First-principles data

Crystal & Symmetry & System & Method & Surface energy [J/m2] \\
\hline
scandium digermanide(131) slab & Cmcm & - & r2SCAN meta-GGA & 1.14 \\
Pd3Ge(100) slab & Pnma & - & r2SCAN meta-GGA & 1.49 \\
SnCd14Te16(110) slab & I-42m & - & r2SCAN+rVV10 & 0.36 \\
ReBe3O3N2H(001) slab & Pm & - & r2SCAN+rVV10 & 0.73 \\
Ta3B4(114) slab & Immm & - & r2SCAN meta-GGA & 3.07 \\
Ca5O4Te & P21/m & (001) surface & r2SCAN meta-GGA & 0.36 \\
MgAlF5 & C2/c & (10-1) surface & r2SCAN meta-GGA & 0.60 \\
HfCu2I6(10-1) slab & P21/c & - & r2SCAN+D4 & 0.19 \\
AlSF(110) slab & P42/mmc & - & GGA-PBEsol & 0.81 \\
beryllium aluminate(121) slab & Pnma & - & r2SCAN meta-GGA & 2.01 \\
V4Ba12O19(101) slab & C2/m & - & r2SCAN meta-GGA & 0.58 \\
Al4Ag8Y(001) slab & I4/mmm & - & r2SCAN meta-GGA & 1.23 \\
Zn3Rb2O4(20-1) slab & C2/c & - & r2SCAN meta-GGA & 0.59 \\
Ga3V5O(10-10) slab & P63/mcm & - & r2SCAN meta-GGA & 1.92 \\
RbZr2S4 & P21/m & (12-2) surface & r2SCAN meta-GGA & 0.38 \\
(C16H17ONSe)(C16H17O2N) & P1 & (1-10) slab & r2SCAN+D4 & 0.10 \\